We ran transition-state theory on optB88-vdW//r²SCAN+rVV10 on the reaction Ta(NtBu)(NMe2)3 → C10H26N4Ta* + H* (by C-H scission; Ta(NtBu)(NMe2)3 = (tert-butylimido)tris(dimethylamido)tantalum) at a full inhibitor layer of butanethiol (bound by BuSH → C4H9S* + ½ H2; 6.1 per nm²), less one molecule per cell, on clean tungsten (110) surface (1.48 nm² cell, gas at 10 Pa) (remark: not checked against measurements; from a constrained structure, not a true saddle; the final products' energy is unknown; the reference layer relaxed to a lower form; with estimated vibrations) and found that its log10 of the net rate per site in s⁻¹, ignoring competing reactions (150 °C) is -31.1, its log10 of the net rate per site in s⁻¹, ignoring competing reactions (250 °C) is -26.5 and its log10 of the net rate per site in s⁻¹, ignoring competing reactions (350 °C) is -23.3.